DFT results

## Hg3Zn3Se3Te2S (P31m)
Stillinger-Weber (force field) results
transverse speed of sound in a polycrystal: 1.853 km/s
elastic Debye temperature: 207.1 K

## Fe2Pt2NiPd (P1)
EAM (force field) results
transverse speed of sound in a polycrystal: 1.943 km/s
elastic Debye temperature: 278.5 K

## Al1 Ge3 Si4 Ti4 (C2)
PET-OMat-S (machine-learned potential) results
transverse speed of sound in a polycrystal: 4.104 km/s
elastic Debye temperature: 545.8 K

## Ag1 Rh3 (Pm-3m)
PET-OMat-S (machine-learned potential) results
transverse speed of sound in a polycrystal: 2.571 km/s
elastic Debye temperature: 348.8 K

## Ge3 Ni1 Pd2 Ta1 Ti2 (Amm2)
PET-OMat-S (machine-learned potential) results
transverse speed of sound in a polycrystal: 2.502 km/s
elastic Debye temperature: 336.8 K

## As4 Fe1 Li4 Mn3 O16 (Pm)
CHGNet 0.3.0 (machine-learned potential) results
remark: not the ground state
transverse speed of sound in a polycrystal: 2.301 km/s
elastic Debye temperature: 335.5 K

## Co2 Fe3 Pt1 (P4/mmm)
PBE results
transverse speed of sound in a polycrystal: 2.767 km/s
elastic Debye temperature: 399.2 K

## Ag1 Co10 Pd3 (Pm)
MACE-MPA-0 (machine-learned potential) results
transverse speed of sound in a polycrystal: 2.962 km/s
elastic Debye temperature: 423.1 K

## Fe1 Ni3 O8 Ti2 (C2/m)
CHGNet 0.3.0 (machine-learned potential) results
transverse speed of sound in a polycrystal: 2.327 km/s
elastic Debye temperature: 353.0 K

## Al2 As4 Ga1 P2 Sb3 (Cm)
MACE-MPA-0 (machine-learned potential) results
transverse speed of sound in a polycrystal: 2.090 km/s
elastic Debye temperature: 239.7 K

## Pd1 Pt3 Si2 Sn2 Ti4 (Cmm2)
PET-OMAD-S (machine-learned potential) results
transverse speed of sound in a polycrystal: 2.611 km/s
elastic Debye temperature: 332.5 K

## Al5 As6 Ga2 P1 (Cm)
PET-OMAD-S (machine-learned potential) results
transverse speed of sound in a polycrystal: 3.054 km/s
elastic Debye temperature: 358.5 K

## ordered Ga0.2Al0.8Sb (R3m)
PBEsol results
transverse speed of sound in a polycrystal: 2.557 km/s
elastic Debye temperature: 275.1 K

## CaMgMn3O8 (Cm)
MACE-MPA-0 (machine-learned potential) results
transverse speed of sound in a polycrystal: 3.544 km/s
elastic Debye temperature: 525.2 K

## Hf3ZrGa2 (Fmm2)
PET-OMAD-S (machine-learned potential) results
transverse speed of sound in a polycrystal: 2.258 km/s
elastic Debye temperature: 279.4 K

## Cd12 S2 Se9 Te1 (Cm)
PET-OMat-S (machine-learned potential) results
transverse speed of sound in a polycrystal: 1.716 km/s
elastic Debye temperature: 185.3 K

## MgZnSc3AlO8 (R3m)
SevenNet-l3i5 (machine-learned potential) results
transverse speed of sound in a polycrystal: 4.301 km/s
elastic Debye temperature: 631.0 K

## Cd1 S1 Se2 Te1 Zn3 (Pmm2)
PET-MAD-S 1.6 (machine-learned potential) results
transverse speed of sound in a polycrystal: 2.175 km/s
elastic Debye temperature: 248.5 K

## ZrGeO4 (P21/c)
PBEsol results
transverse speed of sound in a polycrystal: 4.303 km/s
elastic Debye temperature: 658.8 K

## Ga2Al2AsP3 (Fmm2)
GFN1-xTB (tight binding) results
transverse speed of sound in a polycrystal: 3.207 km/s
elastic Debye temperature: 378.7 K

## Al1 N4 Sc2 Y1 (P1)
MACE-MPA-0 (machine-learned potential) results
transverse speed of sound in a polycrystal: 4.979 km/s
elastic Debye temperature: 714.5 K

## YAlIn2N4 (Cmmm)
PET-OMat-S (machine-learned potential) results
transverse speed of sound in a polycrystal: 3.515 km/s
elastic Debye temperature: 506.2 K

## ordered Zn0.125Cd0.875Te (P3m1)
bond-order (force field) results
transverse speed of sound in a polycrystal: 1.695 km/s
elastic Debye temperature: 175.6 K

## Hf6 N8 Ti1 Zr1 (Cm)
SevenNet-l3i5 (machine-learned potential) results
transverse speed of sound in a polycrystal: 3.308 km/s
elastic Debye temperature: 486.1 K

## Ge2 Hg1 Mg3 Se8 (C2)
PET-OMat-S (machine-learned potential) results
transverse speed of sound in a polycrystal: 1.820 km/s
elastic Debye temperature: 200.5 K

## Al2 As1 In1 P2 (Imm2)
PBEsol results
transverse speed of sound in a polycrystal: 3.220 km/s
elastic Debye temperature: 377.2 K

## Ba3 In4 O10 Sr1 (P1)
SevenNet-0 (machine-learned potential) results
transverse speed of sound in a polycrystal: 2.548 km/s
elastic Debye temperature: 328.1 K

## Cd3 Hg2 Mg1 Te8 Zn2 (C2)
PET-OMat-S+D3(BJ) (machine-learned potential) results
transverse speed of sound in a polycrystal: 1.538 km/s
elastic Debye temperature: 160.7 K

## ordered Zr0.5Ti0.5W6 (Cmmm)
EAM (force field) results
transverse speed of sound in a polycrystal: 2.720 km/s
elastic Debye temperature: 356.7 K

## ordered IrAl0.25Ga0.75 (Im-3m)
PBEsol results
transverse speed of sound in a polycrystal: 2.049 km/s
elastic Debye temperature: 288.0 K

## Cd1 Hg1 Pb6 Se2 Te6 (Imm2)
GFN1-xTB (tight binding) results
transverse speed of sound in a polycrystal: 1.981 km/s
elastic Debye temperature: 215.4 K

## Cd2 N4 W1 Zn1 (Pc)
PET-OMat-S (machine-learned potential) results
transverse speed of sound in a polycrystal: 2.380 km/s
elastic Debye temperature: 325.0 K